formula; system; theory; remark; height of the conduction valley at 0.21 of the Γ-to-Z distance above the conduction band minimum in the pristine host [eV]; doping-induced change in the energy of the electron valley at 0.21 along the Γ→Z line above the conduction band edge [eV]; R electron valley energy relative to the conduction band bottom in the undoped host [eV]; doping-induced change in the separation of the R conduction valley from the CB minimum [eV]
InAlP2 (P-4m2) with C on 3.12% of the In sites (3.4×10²⁰ cm⁻³); ordered alloy, periodic array of neutral dopants, at the undoped r2SCAN lattice, site symmetry m, no spin-orbit coupling; LAK on r2SCAN geometries; "not checked against measurements; another form is close in energy, and other methods may prefer it"; 0.137; -0.041; 0.323; 0.024